Simulation summary

Σ5 (210)[001] symmetric tilt GB in CsCl-type NiAl with P on Al sites, 5.45 solute atoms/nm² by PBEsol + Landauer transport (remark: the same calculation in r2SCAN missed its lab check on pure metals' clean boundaries; may not be converged) → change in specific resistance relative to the clean grain boundary 0.144 fΩ m², area-specific resistance 0.927 fΩ m², mean electron reflection probability 48.7 %, Landauer–Büttiker conductance per unit area 0.5247 ×10¹⁵ S/m²
luzonite-type Ga0.75Al0.25As, Pt atom occupying a Ga lattice site (Pt_Ga), atomically ordered alloy by r²SCAN with HSE06 band edges (remark: may be too deep) → ZPL energy for electron capture by the 0 charge state 0.87 eV, structural relaxation energy after a defect of charge 0 captures an electron 0.17 eV, average phonon energy for electron capture in charge state 0 23 meV, lower bound on the electron–phonon coupling strength (Huang–Rhys S) for electron capture at defect charge 0 7.2, classical electron capture barrier for charge state 0 0.73 eV, emission bandwidth at room temperature for electron capture by a center of charge 0 0.23 eV
WH3(O)F + BH3 → WH4(O) + BH2F (gas-phase ligand exchange) by ωB97X-D3(BJ) → W-H bond length in the first product (bond formed by the reaction) 1.78 Å, Mayer bond index for the W-H bond formed in the first product 0.95, Hirshfeld partial charge on the W atom of the first product 0.59 e, new B–F bond length in the second product 1.32 Å, BO_Mayer(B–F) of the new bond in product 2 1.21, Hirshfeld charge on B in the second product 0.26 e
amorphous In-Ga-Zn oxide (In:Ga:Zn = 3:1:2), In atom (bonded to 6 O; 2.61 Å from the defect) at interstitial H (charge -1; as a hydroxyl; nearest metals Ga at 2.3 Å, In at 2.6 Å, In at 2.8 Å, In at 2.8 Å and Ga at 3.0 Å) by r²SCAN (remark: such values missed their lab check, which had only other elements; a learned potential made the glass; it may ionize in a larger cell; metals trap two of the electrons, and in HSE06 such forms are almost never as stable as charge +1) → ¹¹⁵In NMR quadrupolar coupling parameter C_Q 153 MHz, quadrupole asymmetry parameter η 0.79
HfO2 in Pca21, Mg on Hf's site next to a vacancy of O, charge +1, spin 1/2, on the O site with 3 Hf at a mean 2.10 Å, about C1 symmetry, nucleus: O with 3 Hf at 2.09 to 2.12 Å, 2.62 Å from the atom with the most spin by r²SCAN on HSE06 geometries (remark: this charge is never the stable one; the electron may be partly the host's own) → quadrupolar coupling constant χ of oxygen-17 1.11 MHz, integrated spin magnetization in the atom's Voronoi volume 0.038 electrons
β-Si3N4(0001) with 6.0 F and 6.0 NH per nm², Cl atom (bonded to Al; one of 3 alike) of intact adsorbed AlCl3, at a coverage of 0.67/nm² by r²SCAN ΔSCF on r²SCAN+rVV10 geometries (remark: not checked against measurements) → Cl 2p3/2 core-level shift (CLS) from the line of Cl bound to Al in gas-phase AlCl3 -1.81 eV, initial-state contribution to the chlorine 2p3/2 chemical shift from chlorine bonded to aluminum in AlCl3 vapour -0.90 eV, final-state relaxation contribution to the Cl 2p3/2 chemical shift from chlorine bonded to aluminum in the free AlCl3 molecule -0.91 eV
amorphous phase of In-Ga-Zn-O with 2:1:3 cation stoichiometry, Zn atom (bonded to 4 O; 3.91 Å from the defect) at interstitial H (charge -1; as H on metal; nearest metals Zn at 1.7 Å, Zn at 1.9 Å, Zn at 2.5 Å, Zn at 2.8 Å and Zn at 3.1 Å) by r²SCAN (remark: not checked against measurements; a learned potential made the glass; usually not the lowest form at this charge; includes a lasting rearrangement of the glass; without the cell's charged background, about 0.2 eV higher per unit of positive charge; with the core hole its sign may differ) → initial-state zinc 1s core-electron binding energy minus its mean value in the film without defects 0.47 eV, Zn 1s BE shift (initial state only, same atom, defective minus pristine) -0.08 eV
Ru(0001)-(2×2) with 0.25 ML of O in hcp sites, O atom (in C12H9Co2O6; bonded to C; O-C 1.14 Å; one of 2 alike) of reacted dicobalt hexacarbonyl tert-butylacetylene (split into C12H9Co2O6 (on O and Ru) and H (on Ru)), at a coverage of 0.57/nm² by RPBE ΔSCF on r²SCAN+rVV10 geometries (remark: not checked against measurements; other products may be lower) → ΔE_B(O 1s) + Φ(adsorbate-free surface), relative to gaseous Co2(CO)6(HC≡CtBu), O bonded to C -1.82 eV
oxidation of the germanium model compound Ge(GeH3)2(OH)–GeH3 at its Ge–Ge bond by the ClO⁻ anion in water, one-step oxidation pathway at c_etchant = 1 M, model with 3 additional explicit H₂O by PBE0-D3(BJ)/SMD//B3LYP-D4 (remark: this method missed its lab check; the change with temperature is unreliable; only the oxidant's O transfer was searched, and its Cl transfer may be much faster; ωB97M-V's barriers for Ge and SiGe are far above those from measured etch rates) → per-bond log10 TST rate (rate in s⁻¹) for 1 M etchant at T = 80 °C -0.8
hydroxylated α-Al2O3(0001) slab carrying 15.3 bridging OH groups per square nanometer of surface, C atom (in C4H10AlO4; bonded to 3 H and Al) of the adsorbed product of the step O-AlMe(OiPr)* + O3 → O-AlMe(OCMe2-OOOH)* (earlier: AlMe2(OiPr) monomer binds at O-H and loses Me as CH4), at a coverage of 0.73/nm² by r²SCAN+rVV10 (remark: the product may have lower forms) → length of the shortest carbon–hydrogen bond 1.09 Å, length of the longest carbon–hydrogen bond 1.10 Å, length of the C–Al bond 1.97 Å, vertical position with respect to the top non-H surface atom prior to adsorption 2.7 Å
H-terminated Si(100)-(2×1) (one H per dimer atom), O atom (in C5H13O2Si; bonded to C and Si; one of 2 alike) of the adsorbed product of the step Si-H* + Si(nPr)(OMe)3 → Si-Si(nPr)(OMe)2* + MeOH, at a coverage of 0.85/nm² by r²SCAN ΔSCF on r²SCAN+rVV10 geometries (remark: not checked against measurements; the product may have lower forms) → initial-state part of the O 1s shift (relative to O bonded to C and Si in gaseous Si(nPr)(OMe)3) 0.58 eV
cleavage of Si2H6* into SiH3SiH2* + H* on a NiSi2(111) slab terminated by Si and pre-covered by 5.2 CH2CHCH2 per nm², simulation cell of 1.15 nm² in the surface plane by RPBE//rev-vdW-DF2 (remark: not checked against measurements; the surface itself rearranges; the layer rearranges into a lower form than its reference; the layer rearranges into a higher form than its reference, and a lower one may exist; the layer has a lower arrangement that the search missed; the search may have missed a lower arrangement of the layer) → reaction energy with each species adsorbed separately 0.38 eV
BAs:Zn (F-43m, N_Zn = 5.7×10²⁰ cm⁻³, 1.56% of B sites), periodically doped with neutral impurities, r2SCAN cell parameters from before doping, excluding SOC by HSE06 on r²SCAN geometries (remark: this method missed its lab check) → optical (conductivity) effective mass of holes 0.369 mₑ, intraband plasma frequency 1.46 eV
Ba-substituted polar orthorhombic Hf0.25Zr0.75O2 with Ba on 3.12% of cation sites and 1.56% of the O sites vacant to compensate it, stress-free, one Zr24Hf7BaO63 SQS, most favourable unconstrained ferroelectric reversal path identified in a cell of 32 f.u. by HSE06 on r²SCAN+rVV10 geometries (remark: not checked against measurements) → energy barrier for polarization reversal 60.4 meV per formula unit
amorphous In-Ga-Zn oxide (In:Ga:Zn = 1:4:1), O atom (bonded to 1 In, 1 Ga and 1 Zn; 2.76 Å from the defect) at interstitial H (charge +1; as a hydroxyl; nearest metals Ga at 2.4 Å, Ga at 2.4 Å, Ga at 2.8 Å, Zn at 3.0 Å and Ga at 3.1 Å) by r²SCAN (remark: such values missed their lab check; a learned potential made the glass) → ¹⁷O quadrupolar coupling constant C_Q 4.25 MHz, quadrupole asymmetry parameter η 0.48
amorphous HfO2 on single-layer WS2, Hf atom (bonded to 6 O at 1.95 to 2.68 Å; 2.5 Å from the defect's centre; 2.5 Å into the amorphous HfO2 from the interface) at an O vacancy (charge +2; 1.1 Å into the amorphous HfO2 from the interface) in a stack by HSE06 ΔSCF on HSE06+D3(BJ) geometries (remark: atoms' shifts narrowly missed their lab check; one small model of the interface; atoms move off their sites; the defect has rebonded away from its first site; the frozen core made Hf's shifts 21% too large in test molecules) → Hf 4f XPS peak shift toward higher binding energy from the average position inside the amorphous HfO2 before the defect is introduced 0.06 eV
amorphous In-Zn oxide (In:Zn = 2:1), O atom (bonded to 3 In; to 3 In and 1 Zn without the defect; 3.07 Å from the defect) at an O vacancy holding two H (charge 0; as two H on metals; the missing O was bonded to 2 In and 2 Zn; nearest metals Zn at 2.1 Å, In at 2.3 Å, In at 2.5 Å, In at 3.0 Å and Zn at 3.3 Å) by LAK on r²SCAN geometries (remark: such values missed their lab check; a learned potential made the glass; includes a lasting rearrangement of the glass) → ¹⁷O quadrupolar coupling constant C_Q 4.75 MHz
amorphous InGaO_x (In/Ga = 1/5), Ga atom (bonded to 5 O at 1.87 to 1.98 Å), sample 3, generated by quenching, no defect introduced by HSE06 on r²SCAN geometries (remark: such values missed their lab check; a learned potential made the glass; the sign means little, as η is near 1) → ⁷¹Ga NMR quadrupolar coupling parameter C_Q 15.5 MHz
cubic BP, Bi atom occupying a B lattice site (Bi_B), each chemical potential set to the energy per atom of the pure element by HSE06 (remark: not checked against measurements) → energy of defect formation with the Fermi level at the gap centre 7.66 eV, equilibrium charge state for a mid-gap Fermi level 1 e, formation energy in the +2 charge state with the Fermi level at the valence band maximum 5.85 eV, formation energy in the +1 charge state with the Fermi level at the valence band maximum 6.68 eV, formation energy in the 0 charge state with the Fermi level at the valence band maximum 7.98 eV
Ti(C6H6)2* splitting into Ti(C6H6)* and C6H6* on the (111) facet of C54-TiSi2, Si-terminated, with 5.5 I per nm² preadsorbed, simulation cell of 1.82 nm² in the surface plane by harmonic transition-state theory on RPBE//rev-vdW-DF2 (remark: DFT didn't follow the whole path; may be too fast, as any rise to the separated fragments isn't counted) → log₁₀ of the reaction probability per gas-surface collision at 300 °C, without blocking by the layer -9.4
AlN2Ti in I41/amd, diffusion of interstitial Fe, atomically ordered alloy by PBEsol on r²SCAN geometries → magnetic moment of Fe in the lowest-energy state 0 Bohr magnetons
Si–O bond cleavage in SiF3-OSiH3 (a cluster model of SiO2) by HF2⁻ in aqueous solution, plus 4 explicit H2O, etchant conc. 1 M, proceeding associatively by r²SCAN-D4/SMD//B3LYP-D4 (remark: this method missed its lab check) → overall free-energy barrier ΔG‡ (25 °C, largest climb from the reactants or any earlier minimum, even an off-pathway one) 29.4 kJ/mol, per-bond log10 TST rate (rate in s⁻¹) for 1 M etchant at T = 25 °C 7.6
gas-phase dissociation BMe2(acac)⁻ → BMe2 + acac⁻, acac: acetylacetonato by ωB97M-V//ωB97X-D3(BJ) (remark: not checked against measurements) → energy change on dissociation at 0 K 3.50 eV
dissociation of adsorbed NH3 to adsorbed NH2 and H on Mo(110) with 2.3 preadsorbed acetylacetonate ligands per nm², 1.75 nm² cell, acac: acetylacetonate by harmonic transition-state theory on optB88-vdW//rev-vdW-DF2 (remark: the same calculation in rev-vdW-DF2 missed its lab check on clean surfaces' barriers; the layer has a lower arrangement that the search missed; any barrier to entering the layer is left out) → log₁₀ of the reaction probability per gas-surface collision at 300 °C, without blocking by the layer -1.9